First-principles data

Within HISS, silicon in place of carbon close to where SiO2 meets the polar surfaces of the 4H polytype of SiC (interface 1: SiO2 on Si-face 4H-SiC(0001), depth in SiC: 1.1 Å, nearest neighbors of site: 4 Si) (remark: one site in one model; shallow levels aren't counted) is found to have a stable charge state at the VBM of 4H-SiC of 2 e and a most stable charge state when EF lies at the CBM of 4H-SiC of 0.00 e.